{"compound": "Sc₄SrO₆", "space_group": "Cmcm", "method": "r²SCAN", "B0 [GPa]": 159}
{"compound": "Bi₂Pd", "space_group": "Fm3̄m", "method": "GGA-PBEsol", "B0 [GPa]": 87}
{"compound": "AgNb₃", "space_group": "P4/mmm", "method": "r²SCAN+rVV10", "B0 [GPa]": 164}
{"compound": "AlZr₃Hf₂Si₂N", "space_group": "C2/c", "method": "r²SCAN", "B0 [GPa]": 151}